Calculated properties

B4BaNb (P6/mmm, No. 191), on the lattice of CaNbB4 | DFT (PBEsol) | average nearest-neighbour interatomic distance 2.054 Å | ⟨d_NN⟩ (Ba site, 12-fold coordination) 2.830 Å
Y2ScNi9 (R-3m), at 4.5 GPa | BEEF-vdW | theoretical band gap 0.0 eV
As2GaNi7 (I4/mmm, No. 139) | DFT-LDA | density of states within about 0.2 eV of the Fermi energy 0.473 states/eV per atom
Bi2Ge2S7 (C2/m) | WC | average volume per atom 26 Å3/atom
InAu2SnBi (C2/m) | hybrid DFT (HSE06) | heat of formation -0.1 eV/atom
hafnium(IV) sulfide (P6_3/mmc, No. 194) | PET-MAD-S 1.6 (machine-learned potential) (remark: doubtful: it includes the strain energy of another functional's geometry) | relative energy E_rel (reference: Fd-3m structure) 249.2 meV atom⁻¹
C4MoV3 (P4/mmm, No. 123) | GFN1-xTB (tight binding) | G_VRH 117.1 GPa | Young's modulus (Voigt–Reuss–Hill average) 301.1 GPa | elastic tensor component C11 395.9 GPa | elastic tensor component C12 176.3 GPa | elastic tensor component C13 127.2 GPa | elastic tensor component C33 455.0 GPa
silver hexafluorotantalate (P4_2/mcm, No. 132) | DFT (PBEsol) | theoretical band gap 3.4 eV
TaGaO2 (R-3m) | DFT (r2SCAN) | average volume per atom 13 Å3/atom
Cu3In4Ni5 (P3m1, No. 156) | DFT (PBEsol) | average volume per atom 14 Å3/atom
tristrontium dinitride (R-3c, No. 167) | hybrid DFT (HSE06) | theoretical band gap 1.0 eV
MnFe2PtNi2 (Pmmm) | TASK | net spin moment 2.0 Bohr magnetons per atom
palladium diselenide (P6_3/mmc, No. 194) | rVV10 | density of states within about 0.2 eV of the Fermi energy 0.606 states/eV per atom | energy relative to the 1T phase 250.5 meV atom⁻¹
CaSrTe4 (P4/nbm, No. 125) | DFT (r2SCAN) (remark: doubtful: two programs disagree under PBEsol) | k (589 nm) 1.367
I4InO12Rb (C2, No. 5) | GLLB-SC | theoretical band gap 5.3 eV
thiourea (CH4N2S) phase VI (Pnma), at 3 GPa | r2SCAN+D3(BJ) | effective mass of electrons 1.65 m0
4H-Ag (P63/mmc) | DFT-LDA | density of states within about 0.2 eV of the Fermi energy 0.278 states/eV per atom | average Fermi velocity 13.58 10⁵ m/s
MoNb2O8 (Cmm2, No. 35), at 5 GPa | DFT (r2SCAN) | distance from molybdenum to the furthest atom in its first coordination sphere 1.890 Å | relative volume change -2.931 %
H3Li3MoO3 (R3, No. 146) | WC (remark: doubtful) | hole eff. mass (directional harmonic avg.) 3.218 m0
Co3Cr (Pmmn, No. 59) | DFT (r2SCAN) (remark: doubtful) | net spin moment 0.4 Bohr magnetons per atom
C6H6F8O6 (C2/c, No. 15), at 1 GPa | r2SCAN+D3(BJ) (remark: doubtful) | hole eff. mass (directional harmonic avg.) 1.994 m0
InS2Sb (C2/m, No. 12), on the lattice of InSbSe2 | hybrid DFT (HSE06) | average nearest-neighbour interatomic distance 2.536 Å | ⟨d_NN⟩ (S site, 4-fold coordination) 2.787 Å
Al16Ca3Mg (Pm, No. 6) | DFT (PBEsol) | density of states within about 0.4 eV of the Fermi energy 0.453 states/eV per atom
FeMn2Ni4Pt (Pmmm, No. 47) | BLYP (remark: not the ground state) | net spin moment 1.6 Bohr magnetons per atom
AuSb3O6 (P2/m) | TASK | effective mass of electrons 0.98 m0
Pt2SeS (P4/mmm) | MACE-MPA-0 (machine-learned potential) | average volume per atom 18 Å3/atom
C10H10O2S2 (C2/c, No. 15), +1.5% biaxial strain in the (010) plane, other dimensions held | r2SCAN+rVV10 (remark: doubtful) | hole eff. mass (directional harmonic avg.) 3.497 m0
RuW2 (I4/mmm, No. 139) | DFT (r2SCAN) | average volume per atom 15 Å3/atom
CuPt12Re3 (P4/mmm, No. 123) | DFT (PBEsol) | lowest zone-center optical phonon frequency (negative if imaginary) 47.46 1/cm
Ge4Lu3Sc (Cm, No. 8), +1% biaxial strain in the (010) plane | rev-vdW-DF2 | density of states within about 0.2 eV of the Fermi energy 0.455 states/eV per atom
C18H10Cl2O2S2 (P2_1/c, No. 14) | M05-2X | theoretical minimum direct band gap 4.270 eV
HS2V (R3m, No. 160), +3% uniaxial strain along [1-100], other dimensions held | B1WC | theoretical minimum direct band gap 2.913 eV